DFT results

Within HSE06 hybrid DFT, a (010)-oriented surface of NaPSe$_{3}$ (space group C2/m) (thickness t = 7.7 Å) is found to have an E$_{surf}$ of 0.16 J m⁻².
The (100) surface of YRhAu2 (space group I-4m2) (8.3 Å film) was studied in PET-MAD-S 1.6 (machine-learned potential), where its E$_{surf}$ equals 1.36 J m⁻².
Within r2SCAN meta-GGA, a (11$\bar{2}$0)-oriented surface of SrZnSi (space group P6$_{3}$/mmc) (thickness t = 8.5 Å) is found to have an E$_{surf}$ of 1.02 J m⁻².
Within r2SCAN meta-GGA, a (11$\bar{2}$0)-oriented surface of CuZnAs (space group P6$_{3}$mc) (thickness t = 6.2 Å) is found to have an E$_{surf}$ of 0.68 J m⁻².
Within DFT (PBEsol), a (100)-oriented surface of V$_{2}$RhGa (space group I4/mmm) (thickness t = 8.2 Å) is found to have an E$_{surf}$ of 2.41 J m⁻².
The (001) surface of Rh2Si (space group Pnma) (11.1 Å film) was studied in DFT (PBEsol), where its E$_{surf}$ equals 2.47 J m⁻².
A (10$\bar{1}$0)-oriented surface of ScAuIn (space group P6$_{3}$/mmc) (thickness t = 16.5 Å) was studied in SOGGA (remark: doubtful: it includes the strain energy of another functional's geometry), where its E$_{surf}$ equals 1.49 J m⁻².
A (100)-oriented surface of Ba$_{2}$Y$_{2}$Ge$_{2}$O (space group I4/mmm) (thickness t = 7.0 Å) was studied in r2SCAN meta-GGA, where its E$_{surf}$ equals 1.05 J m⁻².
A (110)-oriented surface of PbSn$_{2}$SSe$_{2}$ (space group I4/mmm) (thickness t = 14.8 Å) was studied in PET-OMat-S (machine-learned potential), where its E$_{surf}$ equals 0.15 J m⁻².
The (100) surface of RbK2OsO4 (space group I-4m2) (15.8 Å film) was studied in MACE-MPA-0+D3(BJ) (machine-learned potential), where its E$_{surf}$ equals 0.75 J m⁻².
A (10$\bar{1}$0)-oriented surface of LaPdAg$_{2}$In$_{4}$ (space group R$\bar{3}$m) (thickness t = 5.4 Å) was studied in MACE-MPA-0 (machine-learned potential), where its E$_{surf}$ equals 0.62 J m⁻².
Within MACE-MPA-0 (machine-learned potential), a (110)-oriented surface of Sr$_{4}$ZnIn$_{3}$ (space group P4/mmm) (thickness t = 11.1 Å) is found to have an E$_{surf}$ of 0.44 J m⁻².